First-principles data

At the r2SCAN+rVV10 level, the band of the C-C stretch of CH bonded to two C and Hf (the higher in wavenumber of 2 such; 4 modes per cell) at the reacting site after the step O-H* + HfCp2Me2 → O-Hf(C5H5)2Me* + CH4 on OH-terminated α-cristobalite SiO2(101) with 4.9 single Si-OH groups per nm² (A_cell = 1.6 nm²) (remark: such values missed their lab check in r2SCAN+rVV10; the product may have lower forms) shows a lowest harmonic frequency in the band of 1391 cm⁻¹ and a harmonic vibrational frequency of the band's highest mode of 1399 cm⁻¹.